Computed values

optB88-vdW run on A15 Cr3Ge finished: electronic DOS in a window of about ±0.4 eV centered on the Fermi energy = 0.757 states/eV per atom
r²SCAN+D3(BJ)-ATM run on TiTaO4 (P2/c), (010) surface, 11.3 Å film finished: largest on-site spin moment = 0.723 μ_B
DFT-LDA run on MgGe2O3 (C2/m, monoclinic) finished: V/N = 14.0 Å³/atom
PET-MAD-S 1.6 (machine-learned potential) run on Zr-In-Al-Ga compound Zr8In4Al3Ga (I4/mmm, tetragonal) finished: polycrystalline shear wave velocity = 2.711 km/s, elastic-constant Debye temperature T_D = 328.3 K
r2SCAN meta-GGA run on ordered Mg0.5Zn0.5S(110) slab (I-42d, tetragonal), 7.8 Å film finished: average nearest-neighbor distance = 2.308 Å, height difference between the highest and lowest nuclei in the film = 6.195 Å, shortest nearest-neighbor distance = 2.242 Å
SevenNet-0 (machine-learned potential) run on LaIrGe2Si (I4mm) (remark: without LO-TO splitting) finished: highest phonon wavenumber at q = 0 (without LO–TO splitting) = 360 cm⁻¹
r2SCAN meta-GGA run on Ba-Sr-Pt-Pb compound BaSrPt2Pb6 (Amm2, orthorhombic) finished: elastic-constant Debye temperature T_D = 106.1 K
MACE-MPA-0 (machine-learned potential) run on La-Zn compound La8Zn (I4/mmm, tetragonal) finished: lowest optical phonon frequency at Γ (imaginary shown as negative) = 38.83 cm⁻¹
r2SCAN meta-GGA run on Au2AgZn4 (C2/m) finished: electronic DOS in a window of about ±0.4 eV centered on the Fermi energy = 0.246 states/eV per atom
BLYP run on RhSbO4 (P21/c, monoclinic) finished: electron effective mass = 0.99 m₀
DFT-LDA run on InSbSnS(11-20) slab (R3m, rhombohedral), 7.1 Å film finished: CBM depth below vacuum = 4.20 eV
r2SCAN meta-GGA run on copper zinc oxide Cu6ZnO8 (I4/mmm, tetragonal) finished: unit cell dimension a = 6.366 Å, lattice parameter c = 9.001 Å